Calculated properties

Pb₂PtO₄ (space group Pbam) by DFT (r2SCAN) -> net magnetic moment 0.00 μB/atom
Mn₃Bi₂Sb (space group P6₃/mmc) by DFT (r2SCAN) -> net magnetic moment 1.95 μB/atom
Mn₃GeN (space group Cmcm) by DFT (PBE) -> net magnetic moment 0.00 μB/atom; vs lab value: Mn3GeN (T4 tetragonal, I4/mcm): saturation moment per atom 0.158 μB (approximate, extrapolated to 0 K and infinite field)
Rb₄K₂Fe₂O₅ (space group C2/m) by DFT (r2SCAN) -> net magnetic moment 0.00 μB/atom